Calculated properties

| Formula | Symmetry | Functional | Volume [Å³/atom] |
|---|---|---|---|
| hafnium titanium nitride (HfTi5N6) | P-1 | DFT (r2SCAN) | 9.9 |
| hafnium platinum selenide (HfPtSe4) | C2/m | vdW-DF-C09 | 22.6 |